Computed values

P42/nmc tetragonal ZrO2, Fe on 6.25% of cation sites, compensating O vacancies on 1.56% of O sites, stress-free, Zr30Fe2O63 SQS supercell, one configuration / DFT-r2SCAN (remark: not checked against measurements) / pseudocubic lattice parameter, shortest axis: 5.090 Å / middle pseudocubic lattice parameter: 5.090 Å / longest pseudocubic lattice parameter: 5.215 Å
P42/nmc tetragonal ZrO2, Sc on 6.25% of cation sites, compensating O vacancies on 1.56% of O sites, in-plane lattice fixed to the polar phase's (001) plane at -2% biaxial strain, most stable orientation of this phase, one Zr30Sc2O63 special quasirandom structure / DFT-PBEsol (remark: not checked against measurements) / pseudocubic lattice parameter, shortest axis: 4.949 Å / middle pseudocubic lattice parameter: 5.100 Å / longest pseudocubic lattice parameter: 5.141 Å
monoclinic (P21/c) Hf0.5Zr0.5O2 with Si on 6.25% of the cation sites, clamped to the polar phase's (001) plane at -2% biaxial strain, in its own lowest orientation, one quasi-random Hf15Zr15Si2O64 cell / DFT-PBEsol (remark: not checked against measurements; the monoclinic phase is strongly distorted) / pseudocubic lattice parameter, shortest axis: 4.918 Å / middle pseudocubic lattice parameter: 5.177 Å / longest pseudocubic lattice parameter: 5.398 Å
Ca:HfO2 in the antipolar Pbca phase, 3.12 cation% Ca, with compensating V_O on 1.56% of O sites, in-plane lattice fixed to the polar phase's (111) plane at -3% biaxial strain, most stable orientation of this phase, one Hf31CaO63 special quasirandom structure / r²SCAN+rVV10 (remark: not checked against measurements) / pseudocubic lattice parameter, shortest axis: 4.948 Å / middle pseudocubic lattice parameter: 5.020 Å / longest pseudocubic lattice parameter: 5.168 Å
Sn:ZrO2, tetragonal P42/nmc, 3.12% cation-site substitution with 3.12% O-site vacancies that are not charge-compensated, stress-free, Zr31SnO62 SQS supercell, one configuration / DFT-r2SCAN (remark: not checked against measurements) / pseudocubic lattice parameter, shortest axis: 5.096 Å / middle pseudocubic lattice parameter: 5.097 Å / longest pseudocubic lattice parameter: 5.229 Å
tetragonal (P42/nmc) HfO2 with Y on 12.5% of the cation sites and F on 6.25% of the anion sites, stress-free, one quasi-random Hf28Y4O60F4 cell / DFT-r2SCAN (remark: not checked against measurements; the tetragonal cell is distorted, and is tetragonal only on average) / pseudocubic lattice parameter, shortest axis: 5.104 Å / middle pseudocubic lattice parameter: 5.121 Å / longest pseudocubic lattice parameter: 5.254 Å
monoclinic (P21/c) ZrO2 with Si on 6.25% of cation sites, the dopants filling adjacent cation planes in turn, normal to the polar phase's b axis, relaxed lattice, Zr30Si2O64 simulation cell / r²SCAN+rVV10 (remark: not checked against measurements; the monoclinic phase is strongly distorted) / pseudocubic lattice parameter, shortest axis: 5.118 Å / middle pseudocubic lattice parameter: 5.135 Å / longest pseudocubic lattice parameter: 5.360 Å
Ge-substituted Hf0.25Zr0.75O2 with the tetragonal P42/nmc structure and an Ge cation fraction of 6.25%, stress-free, Zr23Hf7Ge2O64 SQS supercell, one configuration / DFT-r2SCAN (remark: not checked against measurements) / pseudocubic lattice parameter, shortest axis: 5.074 Å / middle pseudocubic lattice parameter: 5.075 Å / longest pseudocubic lattice parameter: 5.232 Å
Y-Ta co-doped Pbcn HfO2 (12.5 cat.% Y, 12.5 cat.% Ta), stress-free, Hf24Y4Ta4O64 SQS supercell, one configuration / r²SCAN+rVV10 (remark: not checked against measurements) / pseudocubic lattice parameter, shortest axis: 4.934 Å / middle pseudocubic lattice parameter: 5.218 Å / longest pseudocubic lattice parameter: 5.711 Å
orthorhombic antipolar Hf0.5Zr0.5O2 (space group No. 61, Pbca) containing cerium on 37.5% of its cation sites, stress-free, Ce12Hf10Zr10O64 SQS supercell, one configuration / DFT-r2SCAN / pseudocubic lattice parameter, shortest axis: 5.225 Å / middle pseudocubic lattice parameter: 5.237 Å / longest pseudocubic lattice parameter: 5.346 Å
P42/nmc tetragonal HfO2, Mg on 3.12% of cation sites, compensating O vacancies on 1.56% of O sites, in-plane lattice fixed to the polar phase's (001) plane at 0% biaxial strain, most stable orientation of this phase, one Hf31MgO63 special quasirandom structure / DFT-PBEsol (remark: not checked against measurements; the tetragonal cell is distorted, and is tetragonal only on average) / pseudocubic lattice parameter, shortest axis: 5.015 Å / middle pseudocubic lattice parameter: 5.078 Å / longest pseudocubic lattice parameter: 5.221 Å
P42/nmc tetragonal Hf0.5Zr0.5O2, Ga on 6.25% of cation sites, compensating O vacancies on 1.56% of O sites, in-plane lattice fixed to the polar phase's (001) plane at -3% biaxial strain, most stable orientation of this phase, one Hf15Zr15Ga2O63 special quasirandom structure / DFT-PBEsol (remark: not checked against measurements) / pseudocubic lattice parameter, shortest axis: 4.872 Å / middle pseudocubic lattice parameter: 5.078 Å / longest pseudocubic lattice parameter: 5.220 Å
Sr:ZrO2 in the antipolar Pbca phase, 3.12 cation% Sr, with compensating V_O on 1.56% of O sites, in-plane lattice fixed to the polar phase's (111) plane at +2% biaxial strain, most stable orientation of this phase, one Zr31SrO63 special quasirandom structure / DFT-PBEsol (remark: not checked against measurements) / pseudocubic lattice parameter, shortest axis: 5.090 Å / middle pseudocubic lattice parameter: 5.133 Å / longest pseudocubic lattice parameter: 5.306 Å
Ce-doped m-HfO2 (P21/c), 12.5 cat% Ce, in-plane lattice fixed to the polar phase's (111) plane at 0% biaxial strain, most stable orientation of this phase, one Hf28Ce4O64 special quasirandom structure / r²SCAN+rVV10 (remark: not checked against measurements; the monoclinic phase is strongly distorted) / pseudocubic lattice parameter, shortest axis: 5.091 Å / middle pseudocubic lattice parameter: 5.199 Å / longest pseudocubic lattice parameter: 5.404 Å
Ti-substituted Hf0.5Zr0.5O2 with the tetragonal P42/nmc structure and an Ti cation fraction of 6.25%, in-plane lattice fixed to the polar phase's (111) plane at -3% biaxial strain, most stable orientation of this phase, one Hf15Zr15Ti2O64 special quasirandom structure / DFT-r2SCAN (remark: not checked against measurements; the tetragonal cell is distorted, and is tetragonal only on average) / pseudocubic lattice parameter, shortest axis: 5.103 Å / middle pseudocubic lattice parameter: 5.110 Å / longest pseudocubic lattice parameter: 5.282 Å
tetragonal (P42/nmc) HfO2 with Ca on 6.25% of the cation sites and compensating vacancies on 3.12% of the O sites, stress-free, one quasi-random Hf30Ca2O62 cell / DFT-HSE06 (remark: not checked against measurements; the tetragonal cell is distorted, and is tetragonal only on average) / pseudocubic lattice parameter, shortest axis: 5.100 Å / middle pseudocubic lattice parameter: 5.103 Å / longest pseudocubic lattice parameter: 5.148 Å
ZrO2, polar orthorhombic phase (Pca21), -1% biaxial strain relative to the polar phase's (001) plane, lowest-energy orientation for this phase / DFT-r2SCAN (remark: not checked against measurements) / pseudocubic lattice parameter, shortest axis: 5.021 Å / middle pseudocubic lattice parameter: 5.129 Å / longest pseudocubic lattice parameter: 5.233 Å
polar orthorhombic (Pca21) ZrO2 with Ce on 6.25% of the cation sites, clamped to the polar phase's (001) plane at -1% biaxial strain, in its own lowest orientation, one quasi-random Zr30Ce2O64 cell / r²SCAN+rVV10 (remark: not checked against measurements) / pseudocubic lattice parameter, shortest axis: 5.037 Å / middle pseudocubic lattice parameter: 5.145 Å / longest pseudocubic lattice parameter: 5.236 Å
Cr:ZrO2 in the antipolar Pbca phase, 12.5 cation% Cr, with compensating V_O on 3.12% of O sites, stress-free, Zr28Cr4O62 SQS supercell, one configuration / DFT-r2SCAN (remark: not checked against measurements) / pseudocubic lattice parameter, shortest axis: 5.040 Å / middle pseudocubic lattice parameter: 5.062 Å / longest pseudocubic lattice parameter: 5.218 Å
P42/nmc tetragonal ZrO2, Li on 6.25% of cation sites, compensating O vacancies on 4.69% of O sites, stress-free, Zr30Li2O61 SQS supercell, one configuration / r²SCAN+rVV10 (remark: not checked against measurements) / pseudocubic lattice parameter, shortest axis: 5.090 Å / middle pseudocubic lattice parameter: 5.091 Å / longest pseudocubic lattice parameter: 5.147 Å
Si:Hf0.5Zr0.5O2, tetragonal P42/nmc, 6.25% cation-site substitution with 1.56% O-site vacancies that are not charge-compensated, stress-free, Hf15Zr15Si2O63 SQS supercell, one configuration / DFT-PBEsol (remark: not checked against measurements; the tetragonal cell is distorted, and is tetragonal only on average) / pseudocubic lattice parameter, shortest axis: 5.028 Å / middle pseudocubic lattice parameter: 5.050 Å / longest pseudocubic lattice parameter: 5.179 Å
Sn-doped m-HfO2 (P21/c), 6.25 cat% Sn, in-plane lattice fixed to the polar phase's (111) plane at +2% biaxial strain, most stable orientation of this phase, one Hf30Sn2O64 special quasirandom structure / r²SCAN+rVV10 (remark: not checked against measurements) / pseudocubic lattice parameter, shortest axis: 4.935 Å / middle pseudocubic lattice parameter: 5.100 Å / longest pseudocubic lattice parameter: 5.294 Å
P42/nmc tetragonal HfO2, Y on 12.5% of cation sites, compensating O vacancies on 3.12% of O sites, in-plane lattice fixed to the polar phase's (111) plane at +2% biaxial strain, most stable orientation of this phase, one Hf28Y4O62 special quasirandom structure / r²SCAN+rVV10 (remark: not checked against measurements; the tetragonal cell is distorted, and is tetragonal only on average) / pseudocubic lattice parameter, shortest axis: 5.148 Å / middle pseudocubic lattice parameter: 5.150 Å / longest pseudocubic lattice parameter: 5.155 Å
orthorhombic antipolar Hf0.5Zr0.5O2 (space group No. 61, Pbca) containing germanium on 6.25% of its cation sites, in-plane lattice fixed to the polar phase's (111) plane at +2% biaxial strain, most stable orientation of this phase, one Hf15Zr15Ge2O64 special quasirandom structure / DFT (LDA) (remark: not checked against measurements) / pseudocubic lattice parameter, shortest axis: 5.012 Å / middle pseudocubic lattice parameter: 5.033 Å / longest pseudocubic lattice parameter: 5.221 Å